DFT results

r²SCAN + SOC predicts that monoclinic Cu2HgIn2S5 (Cm) (remark: The undoped crystal's own electrons and holes change the coefficient by 10 μV/K or more up to 10¹⁹ per cm³ at 300 K, up to 10²⁰ at 600 K and up to 10²⁰ at 900 K, and the second set's often at heavier doping and lower temperature too. Those values, of which some even have their sign reversed, hang on the gap, and on giving electrons and holes the same relaxation time. r2SCAN usually makes a gap too narrow. HSE06 gives these bands a gap of 0.75 eV) has an undoped conductivity-to-relaxation-time ratio in the third most conductive principal direction at 300 K of 0.58 ×10¹⁸ per Ω m s, an undoped conductivity-to-relaxation-time ratio in the third most conductive principal direction at 600 K of 1.6 ×10¹⁸ per Ω m s and an undoped conductivity-to-relaxation-time ratio in the third most conductive principal direction at 900 K of 3.0 ×10¹⁸ per Ω m s.
HSE06 + SOC predicts that Y2SnTe4 (C2/m) has an electrical conductivity per relaxation time σ/τ of the undoped material in its most conductive direction at 600 K of 0.0039 ×10¹⁸ per Ω m s, an electrical conductivity per relaxation time σ/τ of the undoped material in its most conductive direction at 900 K of 0.087 ×10¹⁸ per Ω m s, a σ/τ (no doping, second principal direction, T = 600 K) of 0.0032 ×10¹⁸ per Ω m s, a σ/τ (no doping, second principal direction, T = 900 K) of 0.078 ×10¹⁸ per Ω m s, an undoped conductivity-to-relaxation-time ratio in the third most conductive principal direction at 600 K of 0.0029 ×10¹⁸ per Ω m s and an undoped conductivity-to-relaxation-time ratio in the third most conductive principal direction at 900 K of 0.064 ×10¹⁸ per Ω m s.
r²SCAN + SOC predicts that orthorhombic CaSnSeS (Pmm2) (remark: The undoped crystal's own electrons and holes change the coefficient by 10 μV/K or more up to 10¹⁸ per cm³ at 300 K, up to 10¹⁹ at 600 K and up to 10¹⁹ at 900 K, and the second set's often at heavier doping and lower temperature too. Those values hang on the gap, and on giving electrons and holes the same relaxation time. r2SCAN usually makes a gap too narrow. HSE06 gives these bands a gap of 0.13 eV) has a σ/τ (undoped, 300 K) of 0.41 ×10¹⁸ per Ω m s, a σ/τ (undoped, 600 K) of 1.3 ×10¹⁸ per Ω m s and a σ/τ (undoped, 900 K) of 2.7 ×10¹⁸ per Ω m s.
HSE06 + SOC gives orthorhombic SrSn4Te5 (Immm) a σ/τ (undoped, 300 K) of 9.1e-05 ×10¹⁸ per Ω m s, a σ/τ (undoped, 600 K) of 0.033 ×10¹⁸ per Ω m s and a σ/τ (undoped, 900 K) of 0.37 ×10¹⁸ per Ω m s.